DFT results

[PBEsol] Ti3Ta2Ru4Cu (space group P4mm), +1.6% biaxial strain in the (001) plane, other dimensions held: mean distance to the nearest neighbour = 2.671 Å, shortest distance from Ru to its first shell of neighbours = 2.644 Å, longest distance from Ru to its first shell of neighbours = 3.427 Å
[PBEsol] TiNb3Ru8Al4 (space group #166), (0001)-plane biaxial strain: +2.4%: lattice constant a = 4.418 Å, lattice constant c = 41.46 Å, density = 8.836 g/cm³, mean distance to the nearest neighbour = 2.578 Å, shortest distance from Ru to its first shell of neighbours = 2.553 Å, longest distance from Ru to its first shell of neighbours = 2.704 Å
[PBE] ilmenite-type magnesium metatitanate, (0001)-plane biaxial strain: -2%: energy relative to the unstrained cell = 11.03 meV/atom, mean in-plane stress, positive in tension = -8.271 GPa
[rigid-ion Morse (force field)] ZrSi3O8 (space group P-4m2), -3% biaxial strain in the (001) plane: volume = 19.9 Å³/atom
[PBE] silicon dioxide (space group #82), (110)-plane biaxial strain: -1.5%: energy relative to the unstrained cell = 1.939 meV/atom, mean in-plane stress, positive in tension = -0.943 GPa
[rev-vdW-DF2] Ga4Se3Te3 (space group C2/m), on the lattice of Sb4Se3Te3: mean distance to the nearest neighbour = 2.697 Å, mean distance from the Ga site to its 6 nearest neighbours = 2.885 Å
[PBE+D3(BJ)] 1T-TiSe2 (space group P-3m1), at 2 GPa (remark: without LO-TO splitting): highest zone-center phonon = 326 cm-1
[r²SCAN] orthorhombic dibarium silicate (space group #62): calculated smallest direct gap = 5.402 eV